First-principles data

scheelite-type SrZnF$_{4}$ by PBEsol+D3 (remark: doubtful: it includes the strain energy of another functional's geometry) -> ΔH$_{f}$ -3.13 eV/atom
Ba2GaAl in R3m by HSE06+D3(BJ) -> lowest Γ-point phonon frequency excluding acoustic modes (imaginary reported as negative) 55.75 1/cm